DFT results

compound; symmetry; system; method; remark; base-10 logarithm of the solid solubility of bromine at 100 °C in atoms per matrix atom; base-10 logarithm of the solid solubility of bromine at 400 °C in atoms per matrix atom; base-10 logarithm of the solid solubility of bromine at 800 °C in atoms per matrix atom
cubic platinum (Pt); Fm-3m; bromine interstitial, under 1 bar each of HBr and H2, if no compound forms; r2SCAN+rVV10 on rescaled r2SCAN geometries; "not checked against measurements; run without spin, though r2SCAN would give the crystal moments; the small cell strains the interstitial, raising its energy"; -104.5; -60.4; -39.8
cubic copper (Cu); Fm-3m; Br bound to a monovacancy, vacancies in equilibrium, under 1 bar each of HBr and H2, if no compound forms; PBEsol on rescaled r2SCAN geometries; not checked against measurements; -38.6; -23.4; -16.3
CoSi; P213; interstitial Br, under 1 bar of Br2, if no compound forms; r2SCAN+rVV10 on rescaled r2SCAN geometries; "not checked against measurements; the small cell strains the interstitial, raising its energy"; -154.4; -87.7; -56.8
cubic tungsten mononitride (WN); Pm-3m; bromine interstitial, Br takes a site of N and pushes that atom out, under 1 bar each of HBr and H2, if no compound forms; PBEsol on rescaled r2SCAN geometries; "not checked against measurements; the lowest interstitial has a host atom off its site, which may take a high barrier to reach; in the undisturbed crystal it would dissolve less, bind to vacancies much more strongly and perhaps move faster; the small cell strains the interstitial, raising its energy"; -77.7; -45.1; -29.9
TiAl3; I4/mmm; interstitial Br, Br takes a site of Al and pushes that atom out, under 1 bar of Br2, if no compound forms; PBEsol on rescaled r2SCAN geometries; not checked against measurements; -61.9; -36.1; -24.1
cubic AlOs; Pm-3m; bromine interstitial, under 1 bar of Br2, if no compound forms; r2SCAN+rVV10 on rescaled r2SCAN geometries; "not checked against measurements; the small cell strains the interstitial, raising its energy"; -115.7; -66.4; -43.5
hexagonal vanadium disilicide (VSi2); P6_222; bromine interstitial, Br takes a site of Si and pushes that atom out, under 1 bar each of HBr and H2, if no compound forms; RPBE on rescaled r2SCAN geometries; "not checked against measurements; the lowest interstitial has a host atom off its site, which may take a high barrier to reach; in the undisturbed crystal it would dissolve less, bind to vacancies much more strongly and perhaps move faster"; -118.8; -68.1; -44.6